DFT results

Crystal, Space group, Theory, Result
VPd4Al, P4/mmm, r2SCAN, g(EF) 0.62 per eV per atom
Nb2Co3Ir3, P-6m2, r2SCAN, Bader partial charge averaged over Nb sites 1.45 e; Bader partial charge averaged over Co sites -0.05 e; Bader partial charge averaged over Ir sites -0.92 e